{"formula": "Ga2SeS", "sg": "P-6m2", "case": "+2% uniaxial strain along [1-100]", "xc": "PBE+D3(BJ)", "mean transverse strain [%]": -0.448}
{"formula": "WMo2", "sg": "P-3m1", "case": "+3% uniaxial strain along [0001]", "xc": "PBEsol", "mean transverse strain [%]": -0.889}
{"formula": "scandium indium nitride Sc2InN3", "sg": "P4/mmm, #123", "case": "+3% uniaxial strain along [001]", "xc": "PBEsol", "mean transverse strain [%]": -0.683}
{"formula": "gallium lutetium aluminum oxide Ga2LuAlO6", "sg": "R3, #146", "case": "+2% uniaxial strain along [0001]", "xc": "PBE", "mean transverse strain [%]": -0.377}
{"formula": "TiO2", "sg": "P3221", "case": "+1.6% uniaxial strain along [1-100]", "xc": "r2SCAN", "mean transverse strain [%]": -0.607}
{"formula": "Ir11Ni", "sg": "P-6m2", "case": "-1.2% uniaxial strain along [1-100]", "xc": "PBE", "mean transverse strain [%]": 0.309}
{"formula": "Tl3Br2I", "sg": "P-6m2, #187", "case": "-0.5% uniaxial strain along [0001]", "xc": "PBEsol", "mean transverse strain [%]": 0.238}
{"formula": "β-NiZn", "sg": "Pm-3m", "case": "-1.2% uniaxial strain along [001]", "xc": "PBE", "remark": "doubtful", "mean transverse strain [%]": 0.662}